According to r2SCAN, SrCaIr2Si2 (space group P4mm) has a computed band gap with spin-orbit coupling of 0.00 eV. At the r2SCAN level, Sr2GdIrO6 (space group #14) shows a quadrupole coupling size (Gd) of 51.5 MHz and a highest NQR line (Gd) of 28.9 MHz. According to r²SCAN+rVV10, UHBr2 (space group #194) has a quadrupole coupling size (Br) of 22.4 MHz and a highest NQR line (Br) of 11.2 MHz. At the r²SCAN+rVV10 level, KAgHfCl6 (space group #163) shows an electron density of states mass of 4.9 m_e, an effective density of conduction states at 300 K of 2.7e+20 per cm³, a distance to the next conduction band of 0.00 eV, a hole mass of 18 m_e, a hole density of states mass of 24 m_e and an effective density of valence states at 300 K of 2.9e+21 per cm³. According to r2SCAN, Cs2CrH5 (space group #123) has a volume of 20.9 Å³ per atom. According to r2SCAN, TiVC2 (space group #194) has a field gradient Vzz (Ti) of 0.73 ×10²¹ V/m², a field gradient's asymmetry (Ti) of 0.00, a quadrupole coupling size (Ti) of 4.37 MHz, a highest NQR line (Ti) of 0.936 MHz, a field gradient Vzz (V) of -2.47 ×10²¹ V/m² and a field gradient's asymmetry (V) of 0.00. At the r2SCAN level, potassium hexafluorobismuthate(V) (KBiF6) (space group #132) shows a bulk modulus of 21 GPa. At the r2SCAN level, copper diphosphide (CuP2) (space group #15) shows a mean Bader charge (Cu) of 0.35 e and a mean Bader charge (P) of -0.18 e.